Simulation summary

When monoclinic Cu₆Sn₅ in C2/c, no. 15 (η′-phase structure, axes b < c < a, β = 98°, in shear on (110) along [1-10], other stresses relaxed) is calculated with DFT (r2SCAN), the length of the most stretched Cu–Sn bond at 17.5% shear strain is 3.383 angstrom, the length of the most stretched Cu–Sn bond at 19.2% shear strain is 3.489 angstrom and the length of the most stretched Cu–Sn bond at 21% shear strain is 3.605 angstrom.